Calculated properties

Crystal, Space group, Theory, Orientationally averaged effective hole mass (harmonic average) [m₀]
Ga2Al2P3As, "Amm2, #38", PBEsol, 0.239